formula, symmetry, method, remark, calculated bandgap [eV]
cubic FeMn2Si, "F-43m, No. 216", PBEsol+SOC, not the ground state; doubtful, 0.00
tetragonal Pt2Si (diplatinum silicide), "P4/nmm, No. 129", GGA-PBEsol, -, 0.00